Task: estimate the r2SCAN result for CuInW2O8 (C2/c).
Answer: phonon thermal conductivity κ_ph in the direction where it is highest, from the Boltzmann equation with r2SCAN at 300 K 4.95 W/(m·K)

Task: estimate the r2SCAN+rVV10 result for As2Te2S (P2_1/c) (temperature: 300).
Answer: phonon thermal conductivity κ_ph in the direction where it is highest, from the Boltzmann equation with r2SCAN at 300 K 3.30 W/(m·K), average lattice thermal conductivity κ_L at 300 K without isotope scattering (Boltzmann transport equation, r2SCAN) 2.16 W/(m·K), four-phonon scattering fraction for heat-carrying modes at 300 K from the Boltzmann transport equation with r2SCAN 9.2 %, phonon mean free path at 50% cumulative lattice thermal conductivity at 300 K (BTE, r2SCAN) 27.9 nm, r2SCAN phonon thermal conductivity in the a direction at 300 K from Boltzmann transport theory 2.26 W/(m·K) and b-axis lattice thermal conductivity at 300 K from the Boltzmann transport equation with r2SCAN 0.88 W/(m·K)

Q: What does r2SCAN give for Ga2SbP (I-42d)?
A: The phonon thermal conductivity κ_ph in the direction where it is highest, from the Boltzmann equation with r2SCAN at 300 K is 28.56 W/(m·K).

Task: estimate the r2SCAN result for Cu2ZnIn2S5 (Cm).
Answer: phonon thermal conductivity κ_ph in the direction where it is highest, from the Boltzmann equation with r2SCAN at 300 K 8.81 W/(m·K)

Task: estimate the r2SCAN+rVV10 result for Sr2AsBr (R-3m).
Answer: phonon thermal conductivity κ_ph in the direction where it is highest, from the Boltzmann equation with r2SCAN at 300 K 2.46 W/(m·K)

Q: What does r2SCAN give for Cu3TaTe2S2 (Cmm2)?
A: The phonon thermal conductivity κ_ph in the direction where it is highest, from the Boltzmann equation with r2SCAN at 300 K is 5.05 W/(m·K).

Task: estimate the r2SCAN+rVV10 result for hexagonal GaTe.
Answer: phonon thermal conductivity κ_ph in the direction where it is highest, from the Boltzmann equation with r2SCAN at 300 K 17.81 W/(m·K)

Task: estimate the r2SCAN result for CaBi4O9 (Cmc2_1) (temperature: 300).
Answer: phonon thermal conductivity κ_ph in the direction where it is highest, from the Boltzmann equation with r2SCAN at 300 K 2.59 W/(m·K), average lattice thermal conductivity κ_L at 300 K without isotope scattering (Boltzmann transport equation, r2SCAN) 1.93 W/(m·K), four-phonon scattering fraction for heat-carrying modes at 300 K from the Boltzmann transport equation with r2SCAN 12.1 %, phonon mean free path at 50% cumulative lattice thermal conductivity at 300 K (BTE, r2SCAN) 9.5 nm, r2SCAN phonon thermal conductivity in the a direction at 300 K from Boltzmann transport theory 1.17 W/(m·K) and b-axis lattice thermal conductivity at 300 K from the Boltzmann transport equation with r2SCAN 2.03 W/(m·K)